With ωB97M(2)//PBE0-D3(BJ), we obtain for the gas-phase reaction GaFCl2 → GaFCl + Cl (remark: not checked against measurements) a DH_298 (bond dissociation enthalpy) of 402.0 kJ mol⁻¹.

Calculations on the gas-phase reaction Sn(tBu)(NMe2)3 → Sn(tBu)(NMe2)2 + NMe2 with CCSD(T)//PBE0-D3(BJ) (remark: not checked against measurements) yield a DH_298 (bond dissociation enthalpy) of 249.3 kJ mol⁻¹.

With PBE0-D3(BJ), we obtain for the gas-phase reaction BMe2(acac) → BMe(acac) + Me (acac: acetylacetonato) (remark: not checked against measurements) a DH_298 (bond dissociation enthalpy) of 215.7 kJ mol⁻¹ and a ΔrS(298 K, 1 bar) of 164 J/(mol K).

Calculations on the gas-phase reaction LaCl3(NH3) → LaCl3 + NH3 with ωB97M-V//PBE0-D3(BJ) (remark: not checked against measurements) yield a DH_298 (bond dissociation enthalpy) of 117.1 kJ mol⁻¹, a Gibbs free energy change of the reaction at 298 K and 1 bar of 77 kJ mol⁻¹, a Gibbs free energy change of the reaction at 500 K and 1 bar of 47 kJ mol⁻¹ and a Gibbs free energy change of the reaction at 700 K and 1 bar of 18 kJ mol⁻¹.

With ωB97M-V//PBE0-D3(BJ), we obtain for the gas-phase reaction AsHCl2 → AsCl2 + H a DH_298 (bond dissociation enthalpy) of 271.4 kJ mol⁻¹, a Gibbs free energy change of the reaction at 298 K and 1 bar of 238 kJ mol⁻¹, a Gibbs free energy change of the reaction at 500 K and 1 bar of 215 kJ mol⁻¹ and a Gibbs free energy change of the reaction at 700 K and 1 bar of 191 kJ mol⁻¹.

Calculations on the gas-phase reaction BEt → B + Et with ωB97M(2)//PBE0-D3(BJ) (remark: not checked against measurements) yield a DH_298 (bond dissociation enthalpy) of 372.0 kJ mol⁻¹.

With r2SCAN-D4//PBE0-D3(BJ), we obtain for the gas-phase reaction GeF4(AsH3) → GeF4 + AsH3 (remark: not checked against measurements; a ligand is only loosely held) a DH_298 (bond dissociation enthalpy) of 6.8 kJ mol⁻¹.

With PBE0-D3(BJ), we obtain for the gas-phase reaction PbEt → Pb + Et (remark: spin-orbit coupling is treated only roughly) a DH_298 (bond dissociation enthalpy) of 118.9 kJ mol⁻¹ and a ΔrS(298 K, 1 bar) of 115 J/(mol K).